Calculated properties

r²SCAN run on AuCu I, Sb-for-Au substitution (Sb_Au), 1 in 16 finished: ⟨dNN⟩ (dopant site, 12-fold coordination) = 2.802 Å, per-atom volume change ΔV/V0 = 1.195 %